Computed values

* cobalt disilicide (CoSi₂) in Fm-3m, free-standing 0.75 nm thick (110) film, 4 atomic layers, with 5 N atoms/nm² adsorbed in an ordered layer on the top face: RPBE on rescaled r2SCAN geometries (remark: not checked against measurements) [E(slab + n N) − E(slab) − (n/2) E(N₂)]/n without ZPE 0.26 eV